At the GGA-PBE level, strontium titanate in P6₃/mmc (+1.2% biaxial strain parallel to (0001)) shows a hole effective mass (harmonic mean over directions) of 1.545 m_0, an E_strained − E_unstrained of 3.002 meV atom⁻¹ and a mean in-plane stress σ∥ (positive = tensile) of 3.383 GPa.
At the GGA-PBEsol level, ordered Ba₀.₅Ca₀.₅HfO₃ in P4/mmm (at a pressure of 10 GPa) shows an electron effective mass of 0.45 m_0.
At the GGA-PBEsol level, a two-dimensional structure of ZnSnBr₆ shows a calculated band gap Eg of 2.08 eV.
According to GGA-PBEsol, Ni₂CoInBi in P3m1 has a volume per atom of 17.1 Å³/atom.
According to LDA, ordered W₀.₅Mo₀.₅N in Pmm2 has a lattice parameter along the a axis of 2.835 Å, a b-axis length of 2.837 Å, a unit cell dimension c of 4.919 Å, a crystal density of 12.92 g/cc and a mean nearest-neighbour distance of 2.153 Å.
According to GGA-PBEsol, BaLi₂Se₂ in I4/mmm has a c33 of 71.73 GPa, a c44 of 21.74 GPa, a Poisson's ratio (Hill) of 0.248, a polycrystalline longitudinal elastic wave velocity vl of 4.013 km/s, a polycrystalline transverse sound velocity of 2.323 km/s and an elastic Debye temperature θD of 272.9 K.
At the GGA-PBEsol level, GaAl3N4 in P3m1 (+1.5% biaxial strain in the (0001) plane) (remark: without LO-TO splitting) shows a highest-frequency Γ mode without LO–TO splitting of 792 cm-1.
According to MACE-MPA-0 (machine-learned potential), Ni2SeS in P-6m2 has a lowest Γ-point phonon frequency excluding acoustic modes (imaginary reported as negative) of 69.31 cm-1.